DFT results

| Formula | Space group | Case | Functional | Remark | Result |
|---|---|---|---|---|---|
| amorphous In-Ga-Zn-O (In:Ga:Zn = 4:2:3) | - | hydroxyl's O at interstitial H (charge -1; with two electrons trapped on metals) | LAK ΔSCF on r2SCAN geometries | a learned potential made the glass; without the cell's charged background, about 0.2 eV higher per unit of positive charge; most sites may ionize in a larger cell; some sites include a lasting rearrangement of the glass; most sites are probably less stable than at charge +1 | avg. ΔBE(O 1s) (24 sites, vs. mean O BE of the defect-free film) 1.25 eV; O 1s core-level binding energy shift relative to the O average in the defect-free film (minimum over 24 sites) 0.62 eV; O 1s binding energy minus its mean over O atoms in the defect-free film, highest of 24 sites 2.20 eV; site-averaged oxygen 1s core-electron binding energy shift (ΔCEBE) for the 6 sites bonded to 2 indium and 1 zinc atoms, relative to the oxygen mean in the defect-free film 1.29 eV |
| ZrO2/SiO2 on a (001)-oriented silicon substrate | - | O atom (bonded to 2 Si at 1.65 to 1.66 Å with an angle of 142°; 3.0 Å from the defect's centre; 0.1 Å into the Si from the Si/SiO2 interface at the channel's upper face) at interstitial H (charge 0; spin moment 1 μB; 1.3 Å into the amorphous SiO2 from the Si/SiO2 interface at the channel's upper face) in a stack | HSE06 ΔSCF | atoms' shifts narrowly missed their lab check; one small model of the interface; the mean of any spin-split line; includes this model's interface dipole | E_B(O 1s) − mean E_B(O 1s, interior of defect-free a-SiO2 on the upper channel face) -1.04 eV |
| wurtzite zinc oxide | - | Al_Zn-Cu_Zn associate, charge 0, atom: O with 1 Al at 1.75 Å and 2 Zn at 1.96 to 1.97 Å, 1.7 Å from the defect | PBEsol ΔSCF on r2SCAN geometries | such values missed their lab check | ΔE_B(O 1s) relative to the perfect crystal -0.12 eV |
| amorphous In-Ga-Zn-O (In:Ga:Zn = 5:1:6) | - | O atom (neighbours Zn at 1.88 Å (which has 3 O), In at 2.06 Å (4 O), In at 2.12 Å (5 O); 2.43 Å from the defect) at an O vacancy (charge +2; the missing O was bonded to 3 In and 1 Ga; nearest metals In at 2.4 Å, In at 2.5 Å, Ga at 2.6 Å, In at 2.8 Å and Zn at 3.4 Å) | LAK ΔSCF on r2SCAN geometries | not checked against measurements; a learned potential made the glass; without the cell's charged background, about 0.2 eV higher per unit of positive charge | ΔE_B(O 1s) with respect to the pristine-film O average 0.29 eV |
| amorphous ZrO2 on amorphous SiO2 | - | O atom (bonded to 1 Si at 1.63 Å and 2 Zr at 2.20 to 2.26 Å; 4.5 Å from the defect's centre; 0.9 Å into the amorphous ZrO2 from the interface) at an O vacancy (charge 0; 3.1 Å into the amorphous SiO2 from the interface) in a stack | HSE06 ΔSCF | atoms' shifts narrowly missed their lab check; one small model of the interface | O 1s chemical shift relative to the same atom in the absence of the defect -0.04 eV |
| amorphous HfO2 between Ti3AlC(001) electrodes | - | O atom (bonded to 1 Ti at 2.04 Å, 2 Hf at 2.12 to 2.20 Å and 1 La at 2.51 Å; bonded to the added La; 2.1 Å into the amorphous HfO2 from the electrode's outer plane) at La on Hf's site (2.7 Å into the amorphous HfO2 from the electrode's outer plane) in a stack | r2SCAN ΔSCF | atoms' shifts narrowly missed their lab check; one small model of the interface; the stack's own moments are left out; the shift's zero is unsure by a few tenths of an eV | ΔE_B(O 1s) relative to the mean E_B 3 to 5.5 Å from the metal in amorphous HfO2 without the defect -0.13 eV |
| amorphous In-Ga-Zn-O (In:Ga:Zn = 2:1:3) | - | O atom (neighbours Zn at 1.87 Å (which has 3 O), Zn at 1.98 Å (4 O), Zn at 2.04 Å (4 O), Zn at 2.07 Å (5 O); 2.93 Å from the defect) at an O vacancy (charge +2; the missing O was bonded to 2 Ga and 1 Zn; nearest metals Ga at 1.4 Å, Zn at 2.2 Å, Ga at 2.5 Å, Zn at 2.7 Å and Zn at 2.8 Å) | HSE06 ΔSCF on r2SCAN geometries | not checked against measurements; a learned potential made the glass; includes a lasting rearrangement of the glass; without the cell's charged background, about 0.2 eV higher per unit of positive charge | ΔE_B(O 1s) with respect to the pristine-film O average 0.71 eV |
| metal-insulator-metal stack (amorphous ZrO2, TiN(001) electrodes, O excess of 5.2 atoms/nm²) | - | O atom (bonded to 3 Zr at 2.00 to 2.25 Å; 1.9 Å from the defect's centre; 5.3 Å into the amorphous ZrO2 from the electrode's outer plane) at an O vacancy (4.1 Å into the amorphous ZrO2 from the electrode's outer plane) in a stack | LAK ΔSCF on r2SCAN geometries | atoms' shifts narrowly missed their lab check; one small model of the interface; includes a wider rearrangement of the stack; atoms move off their sites; a lower structure may be missing; the shift's zero is unsure by a few tenths of an eV | ΔE_B(O 1s) relative to the mean E_B 3 to 5.5 Å from the metal in amorphous ZrO2 without the defect -0.09 eV |
| hydroxylated hexagonal La2O3(0001), with 10.0 OH per nm² | - | surface O atom (bonded to H and 2 La, and to Hf of the adsorbate; 0.1 Å below the adsorbate-free surface's top heavy atom) beside the adsorbed product of the step O-Hf(C5H5)(NMe2)2* + H2O → O-Hf(C5H5)(NMe2)(OH)* + HNMe2 (earlier: HfCp(NMe2)3 binds at O-H and loses NMe2 as HNMe2), coverage 0.83 per nm² | PBEsol ΔSCF on r2SCAN+rVV10 geometries | its lab check passed, but had no case like this; one of several forms of this termination; the surface is metastable, as it has a lower form; the substrate's O line converged slowly; the product may have lower forms; a little less sure, as it converged slowly | O 1s BE shift from the substrate signal 2.49 eV |
| fluorinated monoclinic HfO2(-111), with 18.3 F per nm² | - | O atom (bonded to C and Al, and to Hf of the surface) of intact adsorbed AlMe2(OiPr), coverage 0.76 per nm² | PBEsol ΔSCF on r2SCAN+rVV10 geometries | not checked against measurements; the surface is metastable, as it has a lower form; a bond of the surface opens | O 1s BE shift (ref. O bound to C and Al in DMAI vapor) 2.31 eV |
| amorphous InGaO_x (In/Ga = 1/1) | - | O atom (neighbours Ga at 1.96 Å (which has 5 O), In at 2.03 Å (4 O), In at 2.16 Å (5 O); 2.79 Å from the defect) at an O vacancy holding one H (charge +1; as H on metal; the missing O was bonded to 1 In and 2 Ga; nearest metals Ga at 1.9 Å, Ga at 1.9 Å, In at 2.4 Å, In at 3.4 Å and Ga at 3.5 Å) | r2SCAN ΔSCF | not checked against measurements; a learned potential made the glass; without the cell's charged background, about 0.2 eV higher per unit of positive charge | ΔE_B(O 1s) with respect to the pristine-film O average 0.13 eV |
| beta-Ga2O3 | C2/m | Au on Ga's site, charge -2, on the Ga site with 6 O at 1.94 to 2.07 Å, atom: O with 2 Ga at 1.79 Å, 2.0 Å from the defect | r2SCAN ΔSCF | such values missed their lab check | O 1s XPS chemical shift vs. the equivalent site in the defect-free crystal -1.81 eV; O 1s XPS chemical shift vs. the mean of all oxygen sites in the defect-free crystal -1.69 eV; O 1s BE shift due to initial-state effects, relative to the same lattice site in the pristine bulk -1.65 eV; final-state relaxation contribution to the O 1s BE shift from the perfect-lattice value at the same site -0.16 eV |
| amorphous Al2O3 on amorphous InGaZnO4 | - | O atom (bonded to 1 Al at 1.77 Å and 2 In at 2.02 to 2.15 Å; 3.1 Å from the defect's centre; 2.0 Å into the amorphous InGaZnO4 from the interface) at an O vacancy with added S (charge 0; 1.6 Å into the amorphous InGaZnO4 from the interface) in a stack | r2SCAN ΔSCF on HSE06 geometries | atoms' shifts narrowly missed their lab check; one small model of the interface | O 1s core-level shift with respect to the mean binding energy in the interior of a-InGaZnO4 without the defect -0.77 eV |
| C-type yttrium oxide | - | Zr_Y-V_Y associate, charge -2, on the Y site with 6 O at 2.28 Å and the Y site with 6 O at 2.25 to 2.33 Å, atom: O with 1 Zr at 2.08 Å and 2 Y at 2.18 to 2.19 Å, 2.1 Å from the defect | PBEsol ΔSCF on r2SCAN geometries | such values missed their lab check | ΔE_B(O 1s) relative to the perfect crystal -0.77 eV |
| SiO2 on Si(001) | - | O atom (bonded to 1 Si at 1.62 Å and 1 Sb at 1.98 Å with an angle of 135°; bonded to the added Sb; 1.7 Å into the amorphous SiO2 from the interface) at a Si dangling bond (backed by three O) with Sb in place of the Si (charge 0; 3.0 Å into the amorphous SiO2 from the interface) in a stack | r2SCAN ΔSCF on HSE06 geometries | atoms' shifts narrowly missed their lab check; one small model of the interface | O 1s core-level shift with respect to the mean binding energy in the interior of a-SiO2 without the defect -1.52 eV |
| Cu2O | Pn-3m | Na on Cu's site next to a vacancy of Cu, charge -1, atom: O with 3 Cu at 1.82 to 1.83 Å and 1 Na at 2.26 Å, 1.7 Å from the defect | PBEsol ΔSCF on r2SCAN geometries | such values missed their lab check | ΔE_B(O 1s) relative to the perfect crystal -1.39 eV |
| amorphous In-Ga oxide (In:Ga = 1:2) | - | O atom (neighbours Ga at 1.81 Å (which has 4 O), Ga at 1.88 Å (5 O), In at 2.14 Å (6 O)), defect-free, quenched sample 6 | LAK ΔSCF on r2SCAN geometries | not checked against measurements; a learned potential made the glass | ΔE_B(O 1s) with respect to the pristine-film O average -0.38 eV |
| amorphous InGaZnO4 (cooled at 270 K/ps) | - | O atom (neighbours In at 2.03 Å (which has 5 O), In at 2.07 Å (5 O), In at 2.10 Å (6 O); 2.58 Å from the defect) at an O vacancy with one H 4.6 Å away (charge +1; as H on metal; the missing O was bonded to 1 In and 3 Zn; the metals nearest to the vacant site are Zn at 1.9 Å, Zn at 2.3 Å, In at 2.6 Å, Zn at 2.9 Å and Ga at 3.2 Å) | LAK ΔSCF on r2SCAN geometries | not checked against measurements; a learned potential made the glass; includes a lasting rearrangement of the glass; without the cell's charged background, about 0.2 eV higher per unit of positive charge | ΔE_B(O 1s) with respect to the pristine-film O average -0.72 eV |
| HfO2 on InGa3Zn2O8 (both amorphous) | - | O atom (bonded to 1 Ga at 1.79 Å and 2 Zn at 1.93 to 1.94 Å; 2.5 Å from the defect's centre; 0.5 Å into the amorphous InGa3Zn2O8 from the interface) at an O vacancy with added 2 F (charge 0; 2.4 Å into the amorphous InGa3Zn2O8 from the interface) in a stack | HSE06 ΔSCF | atoms' shifts narrowly missed their lab check; one small model of the interface | O 1s core-level shift with respect to the mean binding energy in the interior of a-InGa3Zn2O8 without the defect -0.60 eV |
| monoclinic zirconia | #14 | Al_Zr-Hf_Zr associate, charge -1, atom: O with 1 Al at 1.86 Å, 1 Zr at 2.03 Å and 1 Hf at 2.14 Å, 1.9 Å from the defect | r2SCAN ΔSCF | such values missed their lab check | O 1s XPS chemical shift vs. the equivalent site in the defect-free crystal -0.22 eV; O 1s XPS chemical shift vs. the mean of all oxygen sites in the defect-free crystal -0.44 eV; O 1s BE shift due to initial-state effects, relative to the same lattice site in the pristine bulk -0.45 eV; final-state relaxation contribution to the O 1s BE shift from the perfect-lattice value at the same site 0.23 eV |
| bare Cu(111) surface | - | O atom (in C11H10Co2O5; bonded to C; O-C 1.14 Å) of the adsorbed product of the step CCTBA → CO* + C11H10Co2O5* (CCTBA dissociates at its Co-C bond), coverage 1.14 per nm² | PBEsol ΔSCF on r2SCAN+rVV10 geometries | not checked against measurements; the product may have lower forms; a charge-transfer final state, so the main line may lie higher | ΔE_B(O 1s) + Φ(adsorbate-free surface), relative to gaseous Co2(CO)6(HC≡CtBu), O bonded to C -1.51 eV |
| amorphous InZnO_x (In/Zn = 1/2) | - | O atom (neighbours Zn at 1.93 Å (which has 3 O), Zn at 2.01 Å (4 O), In at 2.18 Å (6 O), In at 2.20 Å (5 O); 2.59 Å from the defect) at an O vacancy (charge +2; the missing O was bonded to 3 In and 1 Zn; nearest metals In at 2.2 Å, Zn at 2.2 Å, In at 2.5 Å, In at 2.5 Å and Zn at 3.2 Å) | HSE06 ΔSCF on r2SCAN geometries | not checked against measurements; a learned potential made the glass; includes a lasting rearrangement of the glass; without the cell's charged background, about 0.2 eV higher per unit of positive charge | ΔE_B(O 1s) with respect to the pristine-film O average 0.34 eV |
| TiN(001)/m-HfO2(010)/TiN(001) stack with 7.5 extra O atoms per nm² | - | O atom (bonded to 1 Al at 1.83 Å and 2 Hf at 2.02 to 2.19 Å; bonded to the added Al; 1.9 Å into the monoclinic HfO2(010) from the electrode's outer plane) at Al on Ti's site (in the electrode's outer plane) in a stack | PBEsol ΔSCF on r2SCAN geometries | atoms' shifts narrowly missed their lab check; one small model of the interface; the shift's zero is unsure by a few tenths of an eV | binding-energy shift of the O 1s photoelectron line from its mean position in defect-free m-HfO2(010) at 3–5.5 Å from the metal -0.48 eV; O 1s binding energy shift due to initial-state effects, taking as reference the mean line 3 to 5.5 Å from the metal in the defect-free monoclinic HfO2(010) film -0.42 eV; final-state contribution to the O 1s core-level shift relative to the average line 3 to 5.5 Å from the metal in defect-free monoclinic HfO2(010) -0.06 eV |
| HfO2 on In3GaZn2O8 (both amorphous) | - | O atom (bonded to 4 Hf at 2.21 to 2.32 Å; 2.9 Å from the defect's centre; 3.2 Å into the amorphous HfO2 from the interface) at an O vacancy (charge +2; 0.4 Å into the amorphous HfO2 from the interface) in a stack | PBEsol ΔSCF on HSE06 geometries | atoms' shifts narrowly missed their lab check; one small model of the interface; includes a wider rearrangement of the stack; atoms move off their sites | O 1s chemical shift relative to the same atom in the absence of the defect 0.27 eV; initial-state O 1s binding energy shift relative to the same atom in the defect-free structure 0.19 eV; core-hole screening contribution to the O 1s shift with respect to the same atom in the absence of the defect 0.08 eV |